Relaxed structures from a DFT study of a vacancy of B next to interstitial H in BN (F-43m)

They can include metastable forms, forms that only their symmetry keeps from distorting, and reference structures, such as a clean host or a free molecule. Many lattices were held, and may come from another functional. Learned potentials proposed many of the starting structures, and made any amorphous part.

A supercell with the defect (47 B, 1 H and 48 N atoms, charge -1, net moment 1 μB), relaxed in r2SCAN:
96
Lattice="7.2196 -3.6098 3.6098 7.2196 -1.8049 -5.4147 0 9.0245 -1.8049" pbc="T T T"
N 6.318 6.317 -6.318
B 7.232 1.81 -5.402
B 9.028 3.612 -5.408
B 7.224 5.418 -5.415
B 5.412 7.219 -5.413
N 8.119 -0.899 -4.517
N 6.316 0.908 -4.514
N 9.915 0.913 -4.517
N 8.129 2.706 -4.501
N 11.732 2.706 -4.51
N 6.321 4.515 -4.508
N 9.915 4.497 -4.506
N 4.516 6.312 -4.509
B 10.85 -3.584 -3.588
B 9.03 -1.803 -3.615
B 7.213 0.002 -3.614
B 10.834 -0.014 -3.615
B 5.411 1.805 -3.614
B 9.023 1.806 -3.603
B 12.633 1.802 -3.61
B 7.22 3.61 -3.605
B 10.827 3.61 -3.605
B 5.423 5.417 -3.607
B 9.026 5.41 -3.606
B 3.616 7.221 -3.603
N 8.127 -2.709 -2.712
N 6.318 -0.903 -2.709
N 9.929 -0.903 -2.714
N 13.595 -0.851 -2.657
N 4.511 0.903 -2.709
N 8.122 0.901 -2.708
N 11.737 0.898 -2.708
N 6.318 2.707 -2.705
N 9.929 2.7 -2.7
N 4.514 4.514 -2.707
N 8.123 4.505 -2.704
N 11.729 4.498 -2.693
N 2.712 6.319 -2.704
N 6.323 6.304 -2.722
N 11.649 -2.763 -2.636
B 12.611 -3.585 -1.829
B 7.225 -1.807 -1.805
B 10.837 -1.829 -1.82
B 5.412 0 -1.8
B 9.03 -0.01 -1.812
B 12.639 0.002 -1.798
B 3.604 1.807 -1.81
B 7.216 1.798 -1.8
B 10.832 1.8 -1.802
B 1.801 3.613 -1.806
B 5.415 3.614 -1.806
B 9.025 3.605 -1.8
B 3.618 5.427 -1.797
B 7.22 5.418 -1.807
B 1.812 7.228 -1.8
N 9.912 -2.714 -0.886
N 4.515 -0.898 -0.903
N 8.142 -0.905 -0.923
N 11.735 -0.903 -0.902
N 2.692 0.907 -0.918
N 6.317 0.9 -0.905
N 9.931 0.9 -0.903
N 0.9 2.717 -0.906
N 4.509 2.716 -0.912
N 8.123 2.704 -0.899
N 2.711 4.517 -0.901
N 6.318 4.512 -0.902
N 9.929 4.503 -0.898
N 0.915 6.327 -0.901
N 4.519 6.324 -0.897
B 10.824 -3.615 0.001
B 5.445 -1.774 0.026
B 9.017 -1.811 -0.002
B 3.617 0.002 0.006
B 7.205 -0.031 0.012
B 10.83 -0.002 -0.002
B 1.795 1.811 -0.01
B 5.417 1.788 0.007
B 9.024 1.8 0.005
B 3.607 3.614 0
B 7.216 3.609 0.002
B 5.412 5.428 0.001
N 6.383 -0.95 0.83
N 4.421 0.982 0.815
N 8.13 -2.719 0.9
N 2.71 -0.897 0.901
N 9.926 -0.9 0.9
N 8.127 0.903 0.905
N 6.319 2.703 0.906
N 8.12 4.513 0.902
B 9.018 -3.611 1.799
B 7.191 -1.777 1.775
B 7.236 1.812 1.809
H 5.824 0.312 2.155
N 6.311 -2.7 2.702
B 7.211 -3.599 3.602

A supercell with the defect (47 B, 1 H and 48 N atoms, charge -1, net moment 1 μB), relaxed in HSE06:
96
Lattice="7.2196 -3.6098 3.6098 7.2196 -1.8049 -5.4147 0 9.0245 -1.8049" pbc="T T T"
N 6.318 6.316 -6.318
B 7.233 1.809 -5.398
B 9.029 3.612 -5.406
B 7.224 5.418 -5.414
B 5.411 7.218 -5.412
N 8.119 -0.9 -4.517
N 6.316 0.907 -4.512
N 9.918 0.911 -4.516
N 8.13 2.705 -4.499
N 11.733 2.705 -4.51
N 6.322 4.515 -4.507
N 9.916 4.497 -4.506
N 4.516 6.311 -4.508
B 10.853 -3.585 -3.58
B 9.03 -1.803 -3.614
B 7.213 0.002 -3.614
B 10.827 -0.007 -3.605
B 5.413 1.804 -3.614
B 9.023 1.806 -3.601
B 12.634 1.802 -3.61
B 3.612 3.606 -3.611
B 7.222 3.61 -3.604
B 10.827 3.61 -3.604
B 5.423 5.416 -3.606
B 9.027 5.41 -3.605
B 3.615 7.219 -3.604
N 8.128 -2.709 -2.711
N 6.318 -0.904 -2.708
N 9.93 -0.904 -2.714
N 13.596 -0.849 -2.653
N 4.511 0.902 -2.708
N 8.123 0.901 -2.707
N 11.737 0.897 -2.707
N 6.319 2.707 -2.705
N 9.929 2.7 -2.7
N 4.515 4.514 -2.706
N 8.123 4.505 -2.703
N 11.73 4.497 -2.692
N 2.712 6.318 -2.704
N 6.322 6.304 -2.722
N 11.657 -2.757 -2.641
B 12.603 -3.585 -1.829
B 7.225 -1.808 -1.805
B 10.84 -1.837 -1.818
B 5.413 0 -1.802
B 9.031 -0.01 -1.811
B 12.64 0.001 -1.793
B 3.604 1.806 -1.812
B 7.218 1.799 -1.802
B 10.832 1.8 -1.8
B 1.802 3.612 -1.805
B 5.417 3.615 -1.807
B 9.025 3.605 -1.8
B 3.619 5.426 -1.795
B 7.22 5.418 -1.806
B 1.812 7.226 -1.799
N 9.911 -2.713 -0.884
N 4.515 -0.9 -0.904
N 8.142 -0.905 -0.922
N 11.736 -0.904 -0.9
N 2.694 0.906 -0.917
N 6.319 0.901 -0.907
N 9.931 0.899 -0.902
N 0.9 2.716 -0.904
N 4.511 2.715 -0.911
N 8.123 2.703 -0.899
N 2.711 4.516 -0.9
N 6.318 4.511 -0.901
N 9.928 4.503 -0.897
N 0.915 6.326 -0.901
N 4.52 6.323 -0.896
B 10.824 -3.616 0
B 5.444 -1.778 0.024
B 9.018 -1.812 -0.001
B 3.608 -0.008 -0.004
B 7.208 -0.031 0.01
B 1.794 1.81 -0.009
B 5.425 1.798 -0.005
B 9.025 1.8 0.005
B 3.608 3.615 0
B 7.218 3.609 0.001
B 5.413 5.428 0.001
N 6.38 -0.948 0.828
N 4.412 0.995 0.797
N 8.128 -2.718 0.903
N 2.71 -0.898 0.902
N 9.926 -0.901 0.902
N 8.127 0.902 0.905
N 6.32 2.703 0.905
N 8.121 4.512 0.903
B 9.017 -3.613 1.799
B 7.19 -1.779 1.776
B 7.236 1.81 1.811
H 5.816 0.296 2.186
N 6.31 -2.7 2.703
B 7.21 -3.599 3.602

A supercell with the defect (47 B, 1 H and 48 N atoms, charge -1, net moment 1 μB), relaxed in PBEsol:
96
Lattice="7.2196 -3.6098 3.6098 7.2196 -1.8049 -5.4147 0 9.0245 -1.8049" pbc="T T T"
N 6.319 6.318 -6.317
B 7.23 1.811 -5.405
B 9.026 3.612 -5.41
B 7.223 5.418 -5.414
B 5.414 7.218 -5.411
N 8.12 -0.899 -4.516
N 6.316 0.907 -4.514
N 9.913 0.916 -4.517
N 8.128 2.708 -4.502
N 11.732 2.707 -4.511
N 6.321 4.516 -4.509
N 9.916 4.499 -4.507
N 4.516 6.313 -4.509
B 10.846 -3.587 -3.594
B 9.03 -1.802 -3.614
B 7.215 0.002 -3.613
B 10.839 -0.015 -3.623
B 5.411 1.805 -3.614
B 9.022 1.807 -3.605
B 12.633 1.802 -3.61
B 7.219 3.611 -3.606
B 10.828 3.61 -3.606
B 5.421 5.417 -3.608
B 9.025 5.412 -3.607
B 3.616 7.223 -3.603
N 8.127 -2.708 -2.71
N 6.319 -0.902 -2.708
N 9.929 -0.902 -2.714
N 13.591 -0.854 -2.66
N 4.511 0.903 -2.709
N 8.122 0.903 -2.708
N 11.736 0.9 -2.709
N 6.317 2.708 -2.706
N 9.929 2.702 -2.701
N 4.513 4.515 -2.708
N 8.123 4.507 -2.704
N 11.73 4.499 -2.693
N 2.711 6.32 -2.705
N 6.321 6.306 -2.721
N 11.65 -2.77 -2.634
B 12.616 -3.59 -1.824
B 7.223 -1.806 -1.805
B 10.837 -1.821 -1.819
B 5.413 0.001 -1.799
B 9.03 -0.006 -1.813
B 12.638 0.003 -1.801
B 3.604 1.808 -1.808
B 7.215 1.8 -1.8
B 10.833 1.801 -1.804
B 1.801 3.614 -1.806
B 5.414 3.614 -1.806
B 9.026 3.607 -1.801
B 3.616 5.426 -1.798
B 7.219 5.419 -1.807
B 1.812 7.23 -1.8
N 9.914 -2.712 -0.888
N 4.516 -0.897 -0.902
N 8.14 -0.903 -0.921
N 11.735 -0.902 -0.903
N 2.692 0.907 -0.918
N 6.317 0.901 -0.904
N 9.93 0.902 -0.904
N 0.899 2.716 -0.906
N 4.509 2.718 -0.913
N 8.122 2.705 -0.9
N 2.709 4.517 -0.903
N 6.317 4.513 -0.902
N 9.93 4.505 -0.899
N 0.914 6.327 -0.902
N 4.518 6.323 -0.898
B 10.826 -3.613 0.001
B 5.438 -1.776 0.023
B 9.017 -1.808 -0.001
B 3.621 0.012 0.011
B 7.205 -0.024 0.012
B 10.83 -0.001 -0.003
B 1.798 1.811 -0.009
B 5.408 1.786 0.012
B 9.024 1.802 0.003
B 3.607 3.613 -0.001
B 7.216 3.61 0.002
B 5.412 5.427 0.001
N 6.383 -0.955 0.834
N 4.431 0.976 0.826
N 8.131 -2.719 0.899
N 2.71 -0.896 0.902
N 9.925 -0.899 0.899
N 8.126 0.904 0.904
N 6.319 2.706 0.906
N 8.121 4.513 0.903
B 9.02 -3.61 1.8
B 7.194 -1.78 1.781
B 7.233 1.814 1.809
H 5.802 0.311 2.13
N 6.313 -2.701 2.704
B 7.213 -3.601 3.604

A supercell with the defect (47 B, 1 H and 48 N atoms, charge -1, net moment 1 μB), relaxed in RPBE:
96
Lattice="7.2196 -3.6098 3.6098 7.2196 -1.8049 -5.4147 0 9.0245 -1.8049" pbc="T T T"
N 6.319 6.318 -6.318
B 7.23 1.81 -5.404
B 9.026 3.612 -5.41
B 7.223 5.418 -5.415
B 5.414 7.219 -5.412
N 8.12 -0.899 -4.516
N 6.316 0.907 -4.514
N 9.914 0.915 -4.517
N 8.128 2.708 -4.502
N 11.732 2.707 -4.511
N 6.321 4.516 -4.509
N 9.916 4.499 -4.507
N 4.516 6.313 -4.509
B 10.847 -3.587 -3.593
B 9.03 -1.802 -3.614
B 7.214 0.002 -3.614
B 10.839 -0.016 -3.622
B 5.411 1.805 -3.614
B 9.023 1.806 -3.605
B 12.633 1.802 -3.61
B 7.22 3.61 -3.606
B 10.828 3.61 -3.606
B 5.421 5.417 -3.607
B 9.025 5.412 -3.607
B 3.616 7.222 -3.603
N 8.127 -2.708 -2.711
N 6.319 -0.903 -2.708
N 9.929 -0.902 -2.714
N 13.591 -0.854 -2.66
N 4.511 0.903 -2.709
N 8.122 0.902 -2.708
N 11.736 0.899 -2.709
N 6.317 2.708 -2.706
N 9.929 2.702 -2.702
N 4.513 4.515 -2.708
N 8.123 4.506 -2.704
N 11.73 4.499 -2.694
N 2.711 6.32 -2.705
N 6.321 6.306 -2.721
N 11.652 -2.767 -2.637
B 12.615 -3.589 -1.826
B 7.223 -1.806 -1.805
B 10.837 -1.823 -1.82
B 5.412 0.001 -1.799
B 9.03 -0.007 -1.813
B 12.638 0.003 -1.8
B 3.604 1.807 -1.808
B 7.215 1.799 -1.8
B 10.833 1.801 -1.804
B 1.801 3.613 -1.806
B 5.414 3.614 -1.806
B 9.025 3.607 -1.801
B 3.616 5.426 -1.798
B 7.219 5.419 -1.807
B 1.812 7.229 -1.8
N 9.914 -2.713 -0.888
N 4.515 -0.898 -0.903
N 8.14 -0.904 -0.921
N 11.735 -0.902 -0.903
N 2.693 0.907 -0.918
N 6.317 0.9 -0.904
N 9.93 0.902 -0.904
N 0.899 2.716 -0.906
N 4.509 2.717 -0.913
N 8.122 2.705 -0.9
N 2.709 4.517 -0.903
N 6.317 4.513 -0.902
N 9.929 4.505 -0.899
N 0.914 6.327 -0.902
N 4.518 6.324 -0.898
B 10.825 -3.613 0.001
B 5.439 -1.775 0.023
B 9.017 -1.808 -0.001
B 3.621 0.01 0.01
B 7.204 -0.026 0.012
B 10.83 -0.001 -0.003
B 1.798 1.811 -0.009
B 5.409 1.785 0.012
B 9.024 1.802 0.003
B 3.607 3.612 -0.001
B 7.216 3.609 0.002
B 5.412 5.427 0
N 6.38 -0.952 0.835
N 4.433 0.973 0.827
N 8.13 -2.719 0.899
N 2.71 -0.897 0.902
N 9.925 -0.9 0.899
N 8.125 0.904 0.904
N 6.319 2.705 0.905
N 8.121 4.513 0.902
B 9.019 -3.61 1.8
B 7.193 -1.779 1.779
B 7.234 1.814 1.808
H 5.809 0.319 2.14
N 6.312 -2.701 2.703
B 7.213 -3.6 3.603
